According to optPBE-vdW, a neutral Y interstitial in BaYB12 (P4/mmm) (28-atom cell) has a DOS within ~0.4 eV of EF of 0.159 states/eV per atom.
At the HISS level, W substituting for Ti in TiNbSi (P31m) (1 in 9) shows a DOS within ~0.4 eV of EF of 0.450 states/eV per atom.
At the LDA (VWN) level, iridium-site cobalt (Co_Ir) in A15 Nb3Ir (1 in 8) shows a DOS within ~0.4 eV of EF of 0.828 states/eV per atom.
At the r²SCAN level, scandium-site lanthanum (La_Sc) in ScRuNiZn (F-43m, no. 216) (1 in 8) shows a DOS within ~0.4 eV of EF of 0.568 states/eV per atom.
According to optB88-vdW, Au2ClF3 (C2) has a DOS within ~0.4 eV of EF of 0.427 states/eV per atom and an alloy formation enthalpy from the Cmce parent compounds AuF2 and AuCl2 of -3.487 meV atom⁻¹.
According to PBEsol, Ti8NiIrCo2 (I4/mmm, no. 139) has a DOS within ~0.4 eV of EF of 0.881 states/eV per atom, a spin polarization P close to the Fermi level of -0.04 % and an alloy formation enthalpy from the P4/mmm parent compounds Ti4IrCo and Ti4NiCo of -7.051 meV atom⁻¹.
At the r²SCAN level, a neutral silicon vacancy defect (v_Si) (site 2 of 5) in ordered MoGe0.75Si1.25 (P4mm, no. 99) (48-atom cell) shows a DOS within ~0.4 eV of EF of 0.268 states/eV per atom.
According to PBEsol, silver-site platinum (Pt_Ag) in AgCu6 (I4/mmm, no. 139) (1 in 5) has a DOS within ~0.4 eV of EF of 0.290 states/eV per atom.
At the HSE06 level, a neutral hydrogen interstitial (H_i) in SrMg5 (P6/mmm, no. 191) (72-atom cell) shows a DOS within ~0.4 eV of EF of 0.475 states/eV per atom.
At the AM05 level, zirconium-site bismuth (Bi_Zr) in Zr3O (P6_322, no. 182) (1 in 18) shows a DOS within ~0.4 eV of EF of 0.710 states/eV per atom.
At the r²SCAN level, Sn2Ge4Te7 (R-3m, no. 166) shows a DOS within ~0.4 eV of EF of 0.403 states/eV per atom.
At the HSE06 level, zirconium-site tantalum (Ta_Zr) (14-fold site) in Zr6CoGa2 (P-62m, no. 189) (16.7% Ta) shows a DOS within ~0.4 eV of EF of 0.742 states/eV per atom.
At the PBEsol level, a neutral carbon vacancy defect (v_C) (next to 3 Hf, 2 Nb and 1 Ti) in TiHf2NbC4 (P2/m, no. 10) (32-atom cell) shows a DOS within ~0.4 eV of EF of 0.241 states/eV per atom.
At the r2SCAN+SOC level, gold-site silver (Ag_Au) in ZrAu (P4/nmm, no. 129) (1 in 16) shows a DOS within ~0.4 eV of EF of 0.515 states/eV per atom.
At the LDA level, a neutral calcium vacancy defect (v_Ca) (next to 1 Ca, 3 La and 12 Ni) in Ca3LaNi8 (R3m, no. 160) (36-atom cell) shows a DOS within ~0.4 eV of EF of 0.845 states/eV per atom.
According to r²SCAN, sulfur-site phosphorus (P_S) (next to 1 Hf and 2 Zr) in a sheet of HfZrTaS6 (1 in 18) (remark: doubtful) has a DOS within ~0.4 eV of EF of 0.305 states/eV per atom.